DFT results

[r²SCAN+rVV10] trigonal Mn1 Te5 Zn4 (P3m1, no. 156): effective mass of conduction electrons within the a–b plane = 3.1 m_e, electron effective mass along the c axis = 44 m_e
[r²SCAN+rVV10] monoclinic As1 La4 P2 Te1 (P2/m, no. 10): small-sphere absorption in water over the 400–700 nm range = 9.5 μm²/μm³, small-sphere absorption in water over the 700–1350 nm range = 5.0 μm²/μm³
[r2SCAN meta-GGA] tetragonal Cd3 Li4 Mg1 (P-4m2, no. 115): light transmittance τv of a 10 nm layer = 72 %, bandwidth of hyperbolic dispersion = 0.00 eV, mean imaginary part of the interband dielectric function from 800 to 2500 nm = 18
[r2SCAN meta-GGA] Ca2Cd2As3 (C2/m): energy separation ΔE to the next valence band = 0.23 eV
[r2SCAN meta-GGA] Rb4CePa3O12 (Im-3m): imaginary part of the dielectric constant due to interband transitions at 0.5 eV = 0.32, imaginary part of the dielectric constant due to interband transitions at 0.75 eV = 0.12, imaginary part of the dielectric constant due to interband transitions at 1 eV = 0.12, imaginary part of the dielectric constant due to interband transitions at 1.25 eV = 0.13, imaginary part of the dielectric constant due to interband transitions at 1.5 eV = 0.79, imaginary part of the dielectric constant due to interband transitions at 2 eV = 0.18
[r2SCAN meta-GGA] monoclinic La2 Rh2 Sn1 (C2/c, no. 15): avg. Bader charge (La) = 1.37 e, avg. Bader charge (Rh) = -1.16 e, avg. Bader charge (Sn) = -0.42 e
[r2SCAN meta-GGA] orthorhombic Cu1 Pt1 Zn1 (Imm2, no. 44): platinum 5d density of states at the Fermi energy per eV per platinum atom = 0.22, copper 3d density of states at the Fermi energy per eV per copper atom = 0.11, zinc 3d density of states at the Fermi energy per eV per zinc atom = 0.010
[r²SCAN+rVV10] triclinic C₁₀H₈Cl₃N₃OS (P-1, no. 2): number of 2p electrons per nitrogen atom in filled states = 3.4, occupied N 2p band centre relative to the VBM = -4.55 eV, number of 3p electrons per sulfur atom in filled states = 3.1, occupied S 3p band centre relative to the VBM = -4.84 eV, number of 3p electrons per chlorine atom in filled states = 5.0, occupied Cl 3p band centre relative to the VBM = -4.05 eV